Simulation summary

crystal & space group & case & method & remark & result \\
\hline
reaction Mo(N(CH3)2)4* + H* → Mo(N(CH3)2)3* + HN(CH3)2* on Si-terminated Mo3Si(110) & - & - & r²SCAN+rVV10//rev-vdW-DF2 & this method puts whole depositions too far uphill; an adsorbed state has a lower form, perhaps behind a barrier & reaction energy for separately adsorbed reactants and products -3.42 eV \\
β-Ga$_2$O$_3$ & - & S$_{O}$, lowest-energy configuration for each charge state & DD-r²SCAN & not checked against measurements & relaxation volume in charge state 0 11.1 Å^3; slope of the defect formation energy versus biaxial strain in the (001) plane (tensile positive) for charge state 0 -124 meV/%; ∂E$_{form}$/∂ε for [100] uniaxial loading with free lateral relaxation, tensile strain positive, charge 0 -6 meV/% \\
wurtzite GaN & P6$_3$mc & F$_{i}$, μ$_{tot}$(q = +1) = 0 μB, μ$_{tot}$(q = 0) = 1 μB & DD-r²SCAN & one charge is never the lowest (negative U); one vibration describes it poorly; such barriers missed their lab check, and real ones can be far lower & hole capture barrier E$_b$ (classical, CCD, initial charge state q = 0) 0.31 eV \\
carbon-doped oxide (SiCOH) with one CH3 for every three Si (amorphous Si$_{30}$C$_{10}$O$_{55}$H$_{30}$ model) & - & one N2 molecule, at the migration bottleneck of one glass model, centred 0.53 Å from the nearest atom before gas insertion, tightest contact 2.46 Å from guest N to host H & PBE0-D3(BJ) on r²SCAN+rVV10 geometries & not checked against measurements; the glass is a bond-switching model & E$_a$ for permeation (highest transition state on the easiest route through the glass vs. the free gas) 0.62 eV; E$_{TS}$ − E$_{min}$ for diffusion (TS: highest point of the easiest path through the glass, min: lowest-energy site) 0.89 eV \\